Computed values

Within PBEsol+DMFT, Mg2MnSe3 [Imm2] (at 4 GPa) is found to have a highest long-lived on-site d-electron moment in the paramagnetic (PM) phase of 4.775 Bohr magnetons and a maximum short-time (τ = 0) d-shell moment of 4.798 Bohr magnetons.
Within PBEsol+DMFT, RuPtNi4 [C2/m] is found to have a highest long-lived on-site d-electron moment in the paramagnetic (PM) phase of 0.412 Bohr magnetons, a maximum short-time (τ = 0) d-shell moment of 1.596 Bohr magnetons and a quasiparticle mass enhancement factor m*/mb of 1.619.